Computed values

When Al1 K1 Se2 in C2 is calculated with DFT-LDA (remark: doubtful: it includes the strain energy of another functional's geometry), the formation energy per atom is -1.1 eV per atom.
When Mo1 Pt2 Ta1 in Cmmm is calculated with r2SCAN+SOC (remark: doubtful: it includes the strain energy of another functional's geometry), the formation energy per atom is -0.5 eV per atom.
We ran DFT (PBEsol) on P2 Sc1 Ta1 Ti2 in I4mm and found that its formation energy per atom is -1.1 eV per atom.
We ran vdW-DF-cx on ordered Hg0.75Zn0.25Te in R3m and found that its formation energy per atom is -0.1 eV per atom.
When Rb2AsPSe6 in Imm2 is calculated with HSE06 hybrid DFT, the formation energy per atom is -0.5 eV per atom.
We ran PET-OMat-S (machine-learned potential) on H1 Lu1 S1 in P63/mmc and found that its formation energy per atom is -1.5 eV per atom.
We ran PET-MAD-S 1.6 (machine-learned potential) on ordered Nb0.5Ta0.5WMo2 in P4/mmm and found that its formation energy per atom is -0.1 eV per atom.
When Al2AsSb in Pmm2 is calculated with LAK (remark: doubtful: it includes the strain energy of another functional's geometry), the formation energy per atom is -0.4 eV per atom.
When Mg3 Rh4 V1 in R-3m is calculated with r2SCAN meta-GGA, the formation energy per atom is -0.5 eV per atom.
We ran r2SCAN meta-GGA on Rh3 Sr2 Zn1 in R-3m and found that its formation energy per atom is -0.4 eV per atom.
When As6 Pb1 Sn5 in Cm is calculated with r2SCAN+D3(BJ), the formation energy per atom is 0.0 eV per atom.
We ran r2SCAN meta-GGA on Bi1 Cu1 K2 in Cmcm and found that its formation energy per atom is -0.3 eV per atom.
When Sn2 Ta1 V1 in I4mm is calculated with r2SCAN meta-GGA, the formation energy per atom is 0.0 eV per atom.
We ran DFT (PBEsol) on Co1 Ru1 Si2 Zr1 in I-4m2 and found that its formation energy per atom is -0.8 eV per atom.
We ran MACE-MPA-0 (machine-learned potential) on Ge2 Pd6 S1 in P-62m (remark: doubtful: it relaxed to a cell whose proportions differ from the given one's by over 8%) and found that its formation energy per atom is -0.4 eV per atom.
When Ba1 O4 Sn3 in P-62c is calculated with r2SCAN+D3(BJ)-ATM, the formation energy per atom is -1.9 eV per atom.
When ZnGa2GeN4 in I-42m is calculated with DFT (PBEsol), the formation energy per atom is -0.4 eV per atom.